Calculated properties

formula; space group; case; theory; remark; result
HgInO; Cmme; -; GGA-PBEsol; -; DOS within ~0.4 eV of EF 0.416 states/eV per atom
SnInAu; Amm2; uniaxial strain ε = +2% along [001]; WC; -; DOS within ~0.4 eV of EF 0.390 states/eV per atom
IrSr3LiO6; R-3c; -; TPSS; -; "DOS within ~0.4 eV of EF 0.355 states/eV per atom; degree of spin polarisation around EF -63.34 %; largest local magnetic moment (spin contribution) 1.101 μ_B"
NbV2TiO8; Immm; [100], [001] shear strain component = +2.25%; GGA-PBEsol; -; "DOS within ~0.4 eV of EF 0.467 states/eV per atom; degree of spin polarisation around EF 85.81 %; largest local magnetic moment (spin contribution) 1.029 μ_B; energy difference ΔE with respect to the unstrained lattice 1.727 meV atom⁻¹; shear stress component 2.372 GPa"
Pb6O; P-31c; (0001) biaxial strain, ε = -2%; PW91; -; DOS within ~0.4 eV of EF 0.435 states/eV per atom
CoMnP; Pnma; -; MS2; -; "DOS within ~0.4 eV of EF 0.344 states/eV per atom; degree of spin polarisation around EF -17.32 %; largest local magnetic moment (spin contribution) 2.743 μ_B"
Ta2ZrHfS8; P2/m; -; PBE+D3(BJ); -; DOS within ~0.4 eV of EF 0.325 states/eV per atom
ScFeGe; P-62m; no spin; r²SCAN; -; DOS within ~0.4 eV of EF 0.598 states/eV per atom
W3TaS7Se; P3m1; (0001) biaxial strain, ε = +1.5%; GFN1-xTB (tight binding); -; "DOS within ~0.4 eV of EF 0.243 states/eV per atom; energy difference ΔE with respect to the unstrained lattice 5.204 meV atom⁻¹; average in-plane normal stress (+ tensile, − compressive) 3.139 GPa"
Ti2CN; Cmmm; -; GGA-PBE; -; DOS within ~0.4 eV of EF 0.312 states/eV per atom
AlB3P4; C2/m; -; DFT-LDA; doubtful; DOS within ~0.4 eV of EF 0.146 states/eV per atom
Ni; Fm-3m; NM calculation; GGA-PBE; doubtful: the average over energy may be far from the value at the Fermi level itself, and can even change the other way; DOS within ~0.4 eV of EF 2.178 states/eV per atom
Mo3W2HfC6; P3m1; -; GGA-PBEsol; -; DOS within ~0.4 eV of EF 0.335 states/eV per atom
CrMo5N6; C2/m; (001) biaxial strain, ε = -2%; DFT-LDA; -; DOS within ~0.4 eV of EF 0.547 states/eV per atom
CuAu2Ge3; P-3m1; -; GGA-PBE; -; DOS within ~0.4 eV of EF 0.363 states/eV per atom
Ta6ZrC7; R-3m; P = 16 GPa; GGA-PBE; -; DOS within ~0.4 eV of EF 0.278 states/eV per atom